Computed values

Formula	Space group	Case	Theory	Strain energy [meV/atom]	Mean in-plane normal stress in the tension-positive convention [GPa]
Cd2Zn3Se4Te	Imm2	-1.5% biaxial strain in the (001) plane	Stillinger-Weber (force field)	3.730	-1.568